{"compound": "K2NaLiTeSe", "space_group": "I212121, no. 24", "method": "r2SCAN+D4", "average electron effective mass [m0]": 0.27}
{"compound": "Cd2Zn2STe2Se", "space_group": "Pm, no. 6", "method": "r2SCAN+SOC", "V/N [Å^3/atom]": 28}
{"compound": "Ti2TaN3", "space_group": "Immm, no. 71", "method": "r2SCAN+D3(BJ)-ATM", "formation energy per atom [eV atom⁻¹]": -1.7}
{"compound": "ordered Sc0.8In0.2N", "space_group": "I4/m, no. 87", "method": "LDA", "remark": "doubtful: it includes the strain energy of another functional's geometry", "formation energy per atom [eV atom⁻¹]": -1.8}